Calculations on sulfur-site phosphorus (site 1 of 2) in Ga3In3S2Te4 (Cm, No. 8) (1 in every 6 substituted) with r²SCAN+D4 yield a computed largest E_g near the Fermi energy of 0.941 eV and a computed highest occupied to lowest unoccupied eigenvalue gap of 0.000 eV.
With GW (G0W0@r²SCAN), we obtain for Na2ZrF6 (P-31m) a computed largest E_g near the Fermi energy of 11.90 eV and a computed highest occupied to lowest unoccupied eigenvalue gap of 11.90 eV.
Calculations on Al2PSb (R3m, No. 160) with r2SCAN yield a computed largest E_g near the Fermi energy of 0.716 eV and a computed highest occupied to lowest unoccupied eigenvalue gap of 0.716 eV.
With r²SCANh, we obtain for BeCd3Te4 (I-42m, No. 121) a computed largest E_g near the Fermi energy of 2.189 eV and a computed highest occupied to lowest unoccupied eigenvalue gap of 2.189 eV.
Calculations on sulfur-site phosphorus (site 1 of 7) in In8S7Se (Pm, No. 6) (1 in every 14 substituted) with AM05 yield a computed largest E_g near the Fermi energy of 0.934 eV and a computed highest occupied to lowest unoccupied eigenvalue gap of 0.000 eV.
With RS-DDH, we obtain for potassium-site sodium in C2CuK (P4_2/mmc, No. 131) (1 in every 8 substituted) a computed largest E_g near the Fermi energy of 3.824 eV and a computed highest occupied to lowest unoccupied eigenvalue gap of 3.824 eV.
Calculations on Cl substituting for N (site 3 of 3) in Y2C3N6 (C2/m) (4.17% Cl) with DD-RSH-CAM yield a computed largest E_g near the Fermi energy of 4.705 eV and a computed highest occupied to lowest unoccupied eigenvalue gap of 4.705 eV.
Calculations on BaSrSn2Se4 (P2/m) with LDA yield a computed largest E_g near the Fermi energy of 0.888 eV and a computed highest occupied to lowest unoccupied eigenvalue gap of 0.888 eV.